Compound	Space group	System	Functional	Remark	Result
AlCu₂Pt	I4̄m2, #119	Ge dopant on an Al site (GeAl), 1 in every 8 substituted	r2SCAN+SOC	-	density of states within about 0.4 eV of the Fermi level 0.338 states/eV per atom
Mo₈W₃Ta(0 0 1) surface	Immm, #71	film thickness 9.4 Å	HSE06	-	work function 3.94 eV
Ag7In3	C2/m	(110) surface, 8.1 Å film	BEEF-vdW	-	work function 4.38 eV
ordered SrMg₀.₅Zn₀.₅(1 1 0) surface	P4/mmm, #123	film thickness 5.5 Å	rev-vdW-DF2	-	work function 2.60 eV
Cs2As3	Fmmm	neutral As interstitial, 30-atom cell, Cs-rich	PBEsol	doubtful	formation energy 1.76 eV
WTi2O6	P-31m	(10-10) surface, 8.6 Å film	r2SCAN	-	net magnetic moment 0.22 μB per atom
AlGa₅N₂As₄	Cm, #8	C dopant on a N site (CN) (site 1 of 2), 1 in every 6 substituted	N12	-	density of states within about 0.4 eV of the Fermi level 0.132 states/eV per atom
BiFeLaBaO₆	Cm, #8	neutral O vacancy (VO) (site 2 of 4), 30-atom simulation cell	HSEsol	-	net spin moment of the cell 12 μB; largest spin moment on one atom 4.016 μB
Ba2RhCu2	R-3m	Ni substituting for Cu, 1 in 14	r2SCAN	-	substitution energy -0.09 eV
AlCoIrHf(1 1 0) surface	F4̄3m, #216	film thickness 6.5 Å	HSE06	doubtful	work function 4.22 eV
D019 InNi₃	-	Sb dopant on an In site (SbIn), 1 in every 6 substituted	PBEsol	doubtful	net spin moment of the cell 0.002 μB
AlPt₅	P6̄2m, #189	-	LDA	-	density of states within about 0.4 eV of the Fermi level 0.959 states/eV per atom
InPtSr	P31m, #157	Cd dopant on an In site (CdIn), 1 in every 9 substituted	HSE06	-	density of states within about 0.4 eV of the Fermi level 0.414 states/eV per atom
Sr2Ru2O7	I41/amd	Cl substituting for O (next to 4 Sr), 1 in 28	PBEsol+DMFT	-	largest lasting moment of a d shell in the paramagnet 1.969 μB; largest instantaneous moment of a d shell 2.417 μB
Nb₂PdS₆	C2/m, #12	-	r2SCAN+D3(BJ)	-	calculated band gap 0.00 eV
SnZnTe2	-	neutral Te vacancy (next to 3 Sn) in a sheet, 36-atom cell	HISS	-	calculated widest gap near the Fermi level 0.709 eV; calculated gap between filled and empty levels 0.709 eV
Ba2Ga3Si	Fmmm	In substituting for Si, 1 in 4	r2SCAN	-	lattice constant a 8.754 Å; lattice constant b 10.29 Å; lattice constant c 15.23 Å; mean distance from the doped site to its 3 nearest neighbours 2.644 Å; change in volume per atom 2.603 %
Chevrel-phase SnMo₆Se₈	-	-	r2SCAN	-	density of states within about 0.4 eV of the Fermi level 0.431 states/eV per atom
Al₃CuY₂(101̄0) surface	P6₃/mmc, #194	film thickness 4.8 Å	HSE06	-	density of states within about 0.2 eV of the Fermi level 0.728 states/eV per atom
BaMgPt2Al	I-4m2	(100) surface, 6.4 Å film	HSE06	doubtful: it includes the strain energy of another functional's geometry	surface energy 0.93 J/m²
CrLaF₆	Fm3̄m, #225	-	PET-OMat-S (machine-learned potential)	-	volume 19.6 Å³ per atom
Ac₂MgO₄(1 0 0) surface	I4/mmm, #139	film thickness 9.8 Å	HSE06	-	ionization potential 4.50 eV
CuNi₄Sc	F4̄3m, #216	neutral Sc vacancy (VSc), 24-atom simulation cell	OFR2	-	density of states within about 0.4 eV of the Fermi level 1.021 states/eV per atom
Mg3Sn5O8	P4mm	Ga substituting for Sn (site 1 of 4), 1 in 10	r2SCAN	-	net spin moment of the cell 1 μB; largest spin moment on one atom 0.123 μB
Pd₄Hf₃Mg	P4/mmm, #123	neutral interstitial N atom (Nᵢ), 32-atom simulation cell	BEEF-vdW	-	density of states within about 0.4 eV of the Fermi level 0.775 states/eV per atom
Zn₂MgO₃	-	(101̄0) thin film, slab thickness ca. 10 Å, Miller indices {211} referred to the underlying cubic lattice	PBEsol	doubtful	work function 5.22 eV
HfCu₂S₂Se(0 0 1) surface	C2/m, #12	film thickness 19.9 Å	r2SCAN+rVV10	doubtful: it includes the strain energy of another functional's geometry	surface energy 0.57 J/m²
W₄Ti(1 1 0) surface	I4/m, #87	film thickness 14.9 Å	PBEsol	-	surface energy 4.05 J/m²
Hf2ZrTiO2	C2/m	-	HSE06	-	density of states within about 0.4 eV of the Fermi level 0.219 states/eV per atom
TaTi2SiC4	P3m1	(11-20) surface, 6.5 Å film	PBEsol	-	surface energy 2.04 J/m²
AuLaAs(112̄0) surface	P3m1, #156	film thickness 4.4 Å	PBEsol	-	surface energy 1.01 J/m²
Al₂IrCr	Fm3̄m, #225	-	r2SCAN	-	formation energy -0.71 eV per atom